Computed values

polar dissociation of an isolated MoOF₃ molecule to MoOF₂⁺ and F⁻ by electron impact by CCSD(T)//ωB97X-D3(BJ) (remark: not checked against measurements; some of this molecule's thresholds have a large triples correction) => thermochemical threshold energy at 0 K 10.80 eV
the gas-phase dissociative electron attachment e⁻ + SiH2Br → SiHBr⁻ + H by ωB97M-V//ωB97X-D3(BJ) (remark: not checked against measurements) => thermochemical threshold energy at 0 K 1.18 eV
gas-phase dissociative electron attachment e⁻ + WF5(OiPr) → WF4(OiPr) + F⁻ by PBE0-D3(BJ)//ωB97X-D3(BJ) (remark: not checked against measurements) => thermochemical threshold energy at 0 K 1.70 eV
the gas-phase dissociative electron attachment e⁻ + GeHCl2 → GeCl2 + H⁻ by CCSD(T)//ωB97X-D3(BJ) (remark: not checked against measurements) => thermochemical threshold energy at 0 K 0.57 eV
the gas-phase dissociative ionization e⁻ + Ir(CO)3(NO) → Ir(CO)3 + NO⁺ + 2 e⁻ by ωB97M-V//ωB97X-D3(BJ) (remark: not checked against measurements; far from the other functionals) => thermochemical threshold energy at 0 K 11.08 eV
reaction TaCl₅(OH₂)(g) + e⁻ → TaCl₅⁺(g) + H₂O(g) + 2e⁻ by B2GP-PLYP-D3(BJ)//ωB97X-D3(BJ) (remark: not checked against measurements) => thermochemical threshold energy at 0 K 10.97 eV
the gas-phase dissociative ionization e⁻ + GaF(OH)2 → Ga(OH)2 + F⁺ + 2 e⁻ by ωB97M-V//ωB97X-D3(BJ) (remark: not checked against measurements) => thermochemical threshold energy at 0 K 22.73 eV
gas-phase dissociative electron attachment e⁻ + GaH2(OEt) → GaH2 + OEt⁻ by B2GP-PLYP-D3(BJ)//ωB97X-D3(BJ) (remark: not checked against measurements) => thermochemical threshold energy at 0 K 2.48 eV
dissociative attachment of a free electron to CFBrI₂ (gas phase, products CFBrI⁻ and I) by r2SCAN-D4//ωB97X-D3(BJ) (remark: not checked against measurements) => thermochemical threshold energy at 0 K -0.73 eV
gas-phase negative ion formation via e⁻ + SbCl₃(PH₃) → SbCl₂(PH₃) + Cl⁻ by CCSD(T)//ωB97X-D3(BJ) (remark: not checked against measurements) => thermochemical threshold energy at 0 K -0.16 eV
dissociative (e,2e) reaction of gas-phase HSCH₂CH₂SH leading to neutral HSCH₂CH₂S and the H⁺ ion, parent molecule: 1,2-ethanedithiol by ωB97M-V//ωB97X-D3(BJ) (remark: not checked against measurements) => thermochemical threshold energy at 0 K 17.14 eV
gas-phase negative ion formation via e⁻ + PtOF → PtF + O⁻ by ωB97M-V//ωB97X-D3(BJ) (remark: not checked against measurements; a ground state's spin is unsure) => thermochemical threshold energy at 0 K 2.63 eV
dissociative (e,2e) reaction of gas-phase IrF₃Cl leading to neutral IrF₃ and the Cl⁺ ion by CCSD(T)//ωB97X-D3(BJ) (remark: not checked against measurements) => thermochemical threshold energy at 0 K 15.73 eV
ion-pair process e⁻ + InH(NH₃) → [InH]⁻ + [NH₃]⁺ + e⁻ (gas phase) by r2SCAN-D4//ωB97X-D3(BJ) (remark: not checked against measurements) => thermochemical threshold energy at 0 K 9.90 eV
reaction SnBrI₃(g) + e⁻ → SnBrI₂⁺(g) + I(g) + 2e⁻ by B2GP-PLYP-D3(BJ)//ωB97X-D3(BJ) (remark: not checked against measurements) => thermochemical threshold energy at 0 K 10.13 eV
the gas-phase dissociative ionization e⁻ + HNCO → CO⁺ + NH + 2 e⁻, parent molecule: isocyanic acid by B2GP-PLYP-D3(BJ)//ωB97X-D3(BJ) (remark: this method's mean absolute error is over its lab check's limit) => thermochemical threshold energy at 0 K 17.82 eV
the gas-phase ion-pair formation e⁻ + Htriaz → CH3CHNNNHCH(CH3)2⁺ + CH3⁻ + e⁻, parent molecule: 1,3-diisopropyltriazene by B2GP-PLYP-D3(BJ)//ωB97X-D3(BJ) (remark: not checked against measurements) => thermochemical threshold energy at 0 K 9.11 eV
dissociative (e,2e) reaction of gas-phase FeBr₂(CO)₄ leading to neutral FeBr(CO)₄ and the Br⁺ ion by ωB97M-V//ωB97X-D3(BJ) (remark: not checked against measurements; the double hybrid and the other functionals disagree) => thermochemical threshold energy at 0 K 13.92 eV
gas-phase dissociative ionization e⁻ + GaBr3(py) → GaBr2(py) + Br⁺ + 2 e⁻, py: pyridine by B2GP-PLYP-D3(BJ)//ωB97X-D3(BJ) (remark: not checked against measurements) => thermochemical threshold energy at 0 K 15.56 eV
the gas-phase dissociative ionization e⁻ + NiHF → NiF + H⁺ + 2 e⁻ by CCSD(T)//ωB97X-D3(BJ) (remark: not checked against measurements) => thermochemical threshold energy at 0 K 16.39 eV
gas-phase dissociative ionization e⁻ + AlMe(OSiMe3) → Al(OSiMe3)⁺ + CH3 + 2 e⁻ by PBE0-D3(BJ)//ωB97X-D3(BJ) (remark: not checked against measurements) => thermochemical threshold energy at 0 K 9.91 eV
reaction H₂O(g) + e⁻ → OH⁺(g) + H(g) + 2e⁻ by CCSD(T)//ωB97X-D3(BJ) (remark: not checked against measurements) => thermochemical threshold energy at 0 K 17.96 eV
gas-phase dissociative electron attachment e⁻ + GeCp(OH) → GeCp⁻ (rearranged) + OH by PBE0-D3(BJ)//ωB97X-D3(BJ) (remark: not checked against measurements) => thermochemical threshold energy at 0 K 3.53 eV
the gas-phase dissociative electron attachment e⁻ + SnEtCl2 → SnEtCl⁻ + Cl by CCSD(T)//ωB97X-D3(BJ) (remark: not checked against measurements) => thermochemical threshold energy at 0 K 1.30 eV
the gas-phase dissociative ionization e⁻ + SiOF2 → SiOF + F⁺ + 2 e⁻ by PBE0-D3(BJ)//ωB97X-D3(BJ) (remark: not checked against measurements) => thermochemical threshold energy at 0 K 23.39 eV
gas-phase dissociative ionization e⁻ + In(Me-amd) → In⁺ + Me-amd + 2 e⁻, Me-amd: N,N'-dimethylacetamidinato by CCSD(T)//ωB97X-D3(BJ) (remark: not checked against measurements) => thermochemical threshold energy at 0 K 9.06 eV
the gas-phase dissociative electron attachment e⁻ + MoF2Cl4 → MoFCl4 + F⁻ by B2GP-PLYP-D3(BJ)//ωB97X-D3(BJ) (remark: not checked against measurements) => thermochemical threshold energy at 0 K -0.29 eV
the gas-phase dissociative ionization e⁻ + ReCl5 → ReCl4 + Cl⁺ + 2 e⁻ by ωB97M-V//ωB97X-D3(BJ) (remark: not checked against measurements) => thermochemical threshold energy at 0 K 15.53 eV
gas-phase dissociative ionization e⁻ + CF3CH=CHF → CF3⁺ + CHF=CH + 2 e⁻, parent molecule: (E)-1,3,3,3-tetrafluoropropene by CCSD(T)//ωB97X-D3(BJ) => thermochemical threshold energy at 0 K 13.82 eV
polar dissociation of an isolated LuH₂ molecule to LuH⁺ and H⁻ by electron impact by CCSD(T)//ωB97X-D3(BJ) (remark: not checked against measurements) => thermochemical threshold energy at 0 K 8.17 eV
gas-phase negative-ion formation process AgH + e⁻ → H + Ag⁻ by CCSD(T)//ωB97X-D3(BJ) (remark: not checked against measurements) => thermochemical threshold energy at 0 K 1.01 eV
dissociative (e,2e) reaction of gas-phase GeCl₂Br leading to neutral GeClBr and the Cl⁺ ion by ωB97M-V//ωB97X-D3(BJ) (remark: not checked against measurements) => thermochemical threshold energy at 0 K 14.93 eV